bond-cleaving attack of HF, accompanied by H₃PO₄, on the Si–N bond of the Si3N4 cluster model Si(NH₂)(OH)₂-NH₂ in water, 3 more waters included explicitly, 1 mol dm⁻³ etchant with its components already associated, proceeds associatively by ωB97M-V/C-PCM//B3LYP-D4 (remark: this method missed its lab check; ωB97M-V's Si-N barriers are far below those from measured etch rates) -> ΔG‡(25 °C, largest rise from reactants or any earlier minimum) 68.1 kJ/mol, log10 of the reaction rate per bond in 1/s from the Eyring equation at 25 °C with the preassociated etchant complex at 1 M 0.9
Ge–Ge scission by F⁻ in aqueous media (germanium modeled as the GeH₂(GeH₃)–GeH₃ cluster), extra explicit waters: 2, etchant: 1 M, mechanism: direct (no adduct), path: alternative to the lowest found by ωB97M-V/SMD//B3LYP-D4 (remark: this method missed its lab check; rough, as a constrained structure stands in for a saddle; ωB97M-V's barriers for Ge and SiGe are far above those from measured etch rates) -> ΔG‡(25 °C, largest rise from reactants or any earlier minimum) 143.9 kJ/mol
aqueous-phase scission of the silicon–oxygen bond in SiF₃-OSi(OH)₃ (a molecular model for SiO₂) by H₃PO₄, 6 additional explicit water molecules, 1 M etchant, associative mechanism by LC-ωPBE-D3(BJ)/SMD//B3LYP-D4 (remark: this method missed its lab check; a lower path may exist) -> ΔG‡(25 °C, largest rise from reactants or any earlier minimum) 39.5 kJ/mol, log10 of the Eyring rate constant per bond (s⁻¹) at 25 °C and 1 M etchant 5.9
the aqueous cleavage of the Ta-O bond of TaO(OH)2-OTaO(OH)2 (a cluster model of Ta2O5) by H3PO4, 1 further explicit water, etchant at 1 mol/L, a path on which the metal first binds the new group by PBE0-D3(BJ)/SMD//B3LYP-D4 (remark: this method missed its lab check; the metal has fewer neighbors than in many solids, so may react far more easily than its film; the metal may hold too few waters; ωB97M-V's barriers on metals are below measured ones; forms with a further bridge, which can be much lower, were left out) -> ΔG‡(25 °C, largest rise from reactants or any earlier minimum) 57.3 kJ/mol, log10 of the Eyring rate constant per bond (s⁻¹) at 25 °C and 1 M etchant 2.8
Si–O bond cleavage by HF in the low-k organosilicate cluster model Si(CH₃)F₂-OSiH₃ in aqueous solution, 3 additional explicit water molecules, 1 M etchant, associative pathway, not the lowest path found by r2SCAN-D4/SMD//B3LYP-D4 (remark: this method missed its lab check) -> ΔG‡(25 °C, largest rise from reactants or any earlier minimum) 48.6 kJ/mol
the aqueous cleavage of the Si-Si bond of Si(OH)-Si at a corner of a ten-atom cage cut from silicon and capped with H, as on a (111) face (a cluster model of silicon) by HF2⁻ with NH4⁺, 3 further explicit waters, etchant at 1 mol/L, its parts already together, associative path by ωB97M-V/C-PCM//B3LYP-D4 (remark: this method missed its lab check) -> ΔG‡(25 °C, largest rise from reactants or any earlier minimum) 77.6 kJ/mol, log10 of the reaction rate per bond in 1/s from the Eyring equation at 25 °C with the preassociated etchant complex at 1 M -0.8
breaking of the Si–O bond in the SiO₂ model compound Si(OSiH₃)₂(OH)-OH by HF combined with HCl under aqueous conditions, 3 more waters included explicitly, 1 mol dm⁻³ etchant with its components already associated, proceeds associatively by r2SCAN-D4/SMD//B3LYP-D4 (remark: this method missed its lab check) -> ΔG‡(25 °C, largest rise from reactants or any earlier minimum) 56.1 kJ/mol, log10 of the reaction rate per bond in 1/s from the Eyring equation at 25 °C with the preassociated etchant complex at 1 M 3.0
H₃O⁺-mediated hydrolytic cleavage of the Si–Si bond in the silicon model cluster Si(SiH₃)₂F-SiH₃ in aqueous acid, extra explicit waters: 3, etchant: 1 M, mechanism: direct (no adduct), path: alternative to the lowest found by LC-ωPBE-D3(BJ)/SMD//B3LYP-D4 (remark: this method missed its lab check; probably too high, as the hydronium must stay beside the bond) -> ΔG‡(25 °C, largest rise from reactants or any earlier minimum) 178.4 kJ/mol
the aqueous oxidation of the Si-H bond of SiH-H on an edge of a ten-atom cage cut from silicon and capped with H, as on a (100) face (a cluster model of silicon) by H2SO5, 3 further explicit waters, etchant at 1 mol/L, its parts already together, one-step oxidation by r2SCAN-D4/SMD//B3LYP-D4 (remark: this method missed its lab check; B3LYP-D4 and ωB97M-V disagree, so the saddle may be misplaced) -> ΔG‡(25 °C, largest rise from reactants or any earlier minimum) 76.2 kJ/mol, log10 of the reaction rate per bond in 1/s from the Eyring equation at 25 °C with the preassociated etchant complex at 1 M -0.6
aqueous-phase reaction in which H₂O₂ oxidizes the Si-H bond of a Si(GeH₃)(SiH₃)₂-H cluster used to model SiGe, microsolvated by 3 additional waters, etchant at 1 mol L⁻¹, alternative to the lowest-energy path found, oxidation in a single step by LC-ωPBE-D3(BJ)/SMD//B3LYP-D4 (remark: this method missed its lab check) -> ΔG‡(25 °C, largest rise from reactants or any earlier minimum) 204.3 kJ/mol
the aqueous cleavage of the Ge-Ge bond of Ge(OH)F2-GeH3 (a cluster model of germanium) by HF2⁻, 3 further explicit waters, etchant at 1 mol/L, associative path by LC-ωPBE-D3(BJ)/SMD//B3LYP-D4 (remark: this method missed its lab check; B3LYP-D4 and ωB97M-V disagree, so the saddle may be misplaced; ωB97M-V's barriers for Ge and SiGe are far above those from measured etch rates) -> ΔG‡(25 °C, largest rise from reactants or any earlier minimum) 158.4 kJ/mol, log10 of the Eyring rate constant per bond (s⁻¹) at 25 °C and 1 M etchant -14.9
Si-O bond-breaking step in wet etching of SiO₂ (modeled by the Si(OH)₂F-OSi(OH)₃ cluster) by liquid water, no added explicit waters, c(etchant) = 1 mol dm⁻³, via an associative pathway by r2SCAN-D4/SMD//B3LYP-D4 (remark: this method missed its lab check) -> ΔG‡(25 °C, largest rise from reactants or any earlier minimum) 121.7 kJ/mol, log10 of the Eyring rate constant per bond (s⁻¹) in pure water at 25 °C -8.5